First-principles data

At the r²SCAN level, an In atom (bonded to 5 O; 3.37 Å from the defect) at an O vacancy (charge +2; the missing O was bonded to 1 In, 1 Ga and 1 Zn; nearest metals Ga at 2.2 Å, In at 2.3 Å, Zn at 2.3 Å, Zn at 2.7 Å and Zn at 3.2 Å) in amorphous InGaZnO4 (cooled at 3 K/ps) (remark: such values missed their lab check, which had only other elements; a learned potential made the glass) shows a ¹¹⁵In quadrupolar coupling constant C_Q of -189 MHz and an EFG asymmetry parameter η of 0.53.
At the r²SCAN level, an In atom (bonded to 6 O; 3.90 Å from the defect) at interstitial H (charge +1; as a hydroxyl; nearest metals Zn at 2.4 Å, Zn at 2.6 Å, In at 2.6 Å, In at 2.8 Å and In at 3.0 Å) in amorphous ternary oxide containing indium and zinc in a mole ratio of 1 to 1 (remark: such values missed their lab check, which had only other elements; a learned potential made the glass) shows a ¹¹⁵In quadrupolar coupling constant C_Q of 118 MHz and an EFG asymmetry parameter η of 0.11.
According to r²SCAN with semicore states, an In atom (bonded to 6 O at 2.11 to 2.33 Å) in non-crystalline In–Ga–Zn oxide with [In]:[Ga]:[Zn] = 3:1:1 (sample 1, generated by quenching, no defect introduced) (remark: such values missed their lab check, which had only other elements; a learned potential made the glass) has a ¹¹⁵In quadrupolar coupling constant C_Q of -215 MHz.
At the LAK on r²SCAN geometries level, an In atom (bonded to 5 O at 2.01 to 2.44 Å) in amorphous In-Ga oxide (In:Ga = 1:1) (defect-free, quenched sample 1) (remark: such values missed their lab check, which had only other elements; a learned potential made the glass) shows a ¹¹⁵In quadrupolar coupling constant C_Q of 178 MHz.
According to LAK on r²SCAN geometries, an In atom (bonded to 5 O; 3.33 Å from the defect) at interstitial H (charge +1; as a hydroxyl; nearest metals Ga at 2.4 Å, In at 2.7 Å, In at 2.7 Å, Ga at 2.9 Å and Ga at 3.1 Å) in non-crystalline In–Ga–Zn oxide with [In]:[Ga]:[Zn] = 4:1:1 (remark: such values missed their lab check, which had only other elements; a learned potential made the glass) has a ¹¹⁵In quadrupolar coupling constant C_Q of -158 MHz.
At the r²SCAN level, an In atom (bonded to 4 O; 3.46 Å from the defect) at an O vacancy (charge +2; the missing O was bonded to 2 In and 1 Ga; nearest metals In at 2.1 Å, Ga at 2.4 Å, In at 2.8 Å, In at 3.1 Å and In at 3.5 Å) in amorphous ternary oxide containing indium and gallium in a mole ratio of 3 to 1 (remark: such values missed their lab check, which had only other elements; a learned potential made the glass; includes a lasting rearrangement of the glass) shows a ¹¹⁵In quadrupolar coupling constant C_Q of -185 MHz and an EFG asymmetry parameter η of 0.72.
According to LAK on r²SCAN geometries, an In atom (bonded to 5 O; 2.47 Å from the defect) at interstitial H (charge +1; as a hydroxyl; nearest metals In at 2.5 Å, In at 2.7 Å, In at 2.7 Å, In at 2.9 Å and Ga at 2.9 Å) in non-crystalline In–Ga–Zn oxide with [In]:[Ga]:[Zn] = 3:2:1 (remark: such values missed their lab check, which had only other elements; a learned potential made the glass) has a ¹¹⁵In quadrupolar coupling constant C_Q of -311 MHz.
At the LAK on r²SCAN geometries level, an In atom (bonded to 5 O; 3.28 Å from the defect) at interstitial H (charge -1; as a hydroxyl; nearest metals Ga at 2.4 Å, In at 2.7 Å, In at 2.8 Å, In at 2.8 Å and In at 3.2 Å) in amorphous ternary oxide containing indium and gallium in a mole ratio of 2 to 1 (remark: such values missed their lab check, which had only other elements; a learned potential made the glass; it may ionize in a larger cell; metals trap two of the electrons, and in HSE06 such forms are almost never as stable as charge +1) shows a ¹¹⁵In quadrupolar coupling constant C_Q of 256 MHz.
According to LAK on r²SCAN geometries, an In atom (bonded to 5 O; to 6 O without the defect; 3.65 Å from the defect) at interstitial H (charge +1; as a hydroxyl; nearest metals Ga at 2.3 Å, Ga at 2.5 Å, Zn at 2.7 Å, Ga at 3.3 Å and In at 3.3 Å) in amorphous In-Ga-Zn oxide (In:Ga:Zn = 2:1:2) (remark: such values missed their lab check, which had only other elements; a learned potential made the glass; includes a lasting rearrangement of the glass) has a ¹¹⁵In quadrupolar coupling constant C_Q of -177 MHz.
According to LAK on r²SCAN geometries, an In atom (bonded to 5 O; 2.85 Å from the defect) at interstitial H (charge +1; as a hydroxyl; nearest metals In at 2.5 Å, In at 2.7 Å, In at 2.8 Å, In at 2.8 Å and In at 2.9 Å) in amorphous ternary oxide containing indium and zinc in a mole ratio of 5 to 1 (remark: such values missed their lab check, which had only other elements; a learned potential made the glass) has a ¹¹⁵In quadrupolar coupling constant C_Q of 251 MHz.
At the r²SCAN with semicore states level, an In atom (bonded to 6 O at 2.10 to 2.30 Å) in amorphous In-Ga-Zn oxide (In:Ga:Zn = 1:1:4) (defect-free, quenched sample 2) (remark: such values missed their lab check, which had only other elements; a learned potential made the glass) shows a ¹¹⁵In quadrupolar coupling constant C_Q of -174 MHz.
At the LAK on r²SCAN geometries level, an In atom (bonded to 6 O at 2.10 to 2.49 Å) in non-crystalline In–Ga–Zn oxide with [In]:[Ga]:[Zn] = 2:1:1 (sample 2, generated by quenching, no defect introduced) (remark: such values missed their lab check, which had only other elements; a learned potential made the glass) shows a ¹¹⁵In quadrupolar coupling constant C_Q of 231 MHz.
At the LAK on r²SCAN geometries level, an In atom (bonded to 6 O; 3.61 Å from the defect) at interstitial H (charge -1; as H on metal; nearest metals In at 1.9 Å, In at 2.2 Å, In at 2.6 Å, In at 3.2 Å and In at 3.3 Å) in non-crystalline In–Ga–Zn oxide with [In]:[Ga]:[Zn] = 10:1:1 (remark: such values missed their lab check, which had only other elements; a learned potential made the glass; usually not the lowest form at this charge) shows a ¹¹⁵In quadrupolar coupling constant C_Q of 175 MHz.
At the LAK on r²SCAN geometries level, an In atom (bonded to 6 O at 2.13 to 2.42 Å) in In2O3 in the amorphous phase (sample 3, generated by quenching, no defect introduced) (remark: such values missed their lab check, which had only other elements; a learned potential made the glass) shows a ¹¹⁵In quadrupolar coupling constant C_Q of 134 MHz.
According to r²SCAN, an In atom (bonded to 5 O at 2.07 to 2.20 Å) in amorphous In-Ga-Zn oxide (In:Ga:Zn = 5:1:6) (defect-free, quenched sample 2) (remark: such values missed their lab check, which had only other elements; a learned potential made the glass) has a ¹¹⁵In quadrupolar coupling constant C_Q of 210 MHz and an EFG asymmetry parameter η of 0.53.
At the r²SCAN level, an In atom (with a share of the trapped electrons; neighbours O at 2.13, 2.24 and 2.24 Å; nearest metal In at 2.82 Å; 2.6 Å from the defect) at interstitial H (charge -1; as a hydroxyl; nearest metals Ga at 2.4 Å, Ga at 2.5 Å, In at 2.6 Å, Ga at 2.7 Å and In at 2.9 Å) in non-crystalline In–Ga–Zn oxide with [In]:[Ga]:[Zn] = 1:4:1 (remark: such values missed their lab check, which had only other elements; a learned potential made the glass; metals trap two of the electrons, and in HSE06 such forms are almost never as stable as charge +1; includes a lasting rearrangement of the glass) shows a ¹¹⁵In quadrupolar coupling constant C_Q of -353 MHz and an EFG asymmetry parameter η of 0.36.
At the r²SCAN level, an In atom (bonded to 5 O; 2.76 Å from the defect) at an O vacancy holding one H (charge -1; as H on metal; the missing O was bonded to 3 In and 1 Zn; nearest metals Zn at 1.7 Å, In at 2.1 Å, In at 2.4 Å, In at 2.5 Å and In at 3.5 Å) in non-crystalline In–Ga–Zn oxide with [In]:[Ga]:[Zn] = 3:1:2 (remark: such values missed their lab check, which had only other elements; a learned potential made the glass; it may ionize in a larger cell; metals trap two of the electrons, and in HSE06 such forms are almost never as stable as charge +1) shows a ¹¹⁵In quadrupolar coupling constant C_Q of -236 MHz and an EFG asymmetry parameter η of 0.20.
At the LAK on r²SCAN geometries level, an In atom (bonded to 6 O; 3.37 Å from the defect) at interstitial H (charge +1; as a hydroxyl; nearest metals In at 2.3 Å, In at 2.5 Å, In at 2.6 Å, Ga at 2.6 Å and In at 3.2 Å) in non-crystalline In–Ga–Zn oxide with [In]:[Ga]:[Zn] = 5:1:3 (remark: such values missed their lab check, which had only other elements; a learned potential made the glass) shows a ¹¹⁵In quadrupolar coupling constant C_Q of 162 MHz.
According to LAK on r²SCAN geometries, an In atom (bonded to 6 O; 2.70 Å from the defect) at interstitial H (charge +1; as a hydroxyl; nearest metals Zn at 2.4 Å, In at 2.4 Å, In at 2.7 Å, In at 2.8 Å and In at 3.0 Å) in non-crystalline In–Ga–Zn oxide with [In]:[Ga]:[Zn] = 4:2:3 (remark: such values missed their lab check, which had only other elements; a learned potential made the glass; the sign means little, as η is near 1) has a ¹¹⁵In quadrupolar coupling constant C_Q of -196 MHz.
According to HSE06 on r²SCAN geometries, an In atom (bonded to 5 O at 2.06 to 2.22 Å) in non-crystalline In–Ga–Zn oxide with [In]:[Ga]:[Zn] = 1:1:2 (sample 4, generated by quenching, no defect introduced) (remark: such values missed their lab check, which had only other elements; a learned potential made the glass) has a ¹¹⁵In quadrupolar coupling constant C_Q of -282 MHz.
At the LAK on r²SCAN geometries level, an In atom (bonded to 6 O at 2.05 to 2.24 Å) in amorphous ternary oxide containing indium and gallium in a mole ratio of 1 to 2 (sample 2, generated by quenching, no defect introduced) (remark: such values missed their lab check, which had only other elements; a learned potential made the glass; the sign means little, as η is near 1) shows a ¹¹⁵In quadrupolar coupling constant C_Q of -182 MHz.